{"compound": "MnHg4Se2Te3", "space_group": "Imm2", "method": "HISS", "remark": "not the ground state", "maximum local spin moment [μ_B]": 4.695}
{"compound": "alpha-AuO2F6", "system": "under 2 GPa", "method": "r²SCAN+D3(BJ)-ATM", "maximum local spin moment [μ_B]": 0.336}
{"compound": "VB2F8", "space_group": "C2/m", "method": "LDA+U", "maximum local spin moment [μ_B]": 2.646}
{"compound": "rubidium niobium manganese fluoride Rb2NbMnF6", "space_group": "Fm-3m", "method": "r²SCAN", "maximum local spin moment [μ_B]": 4.383}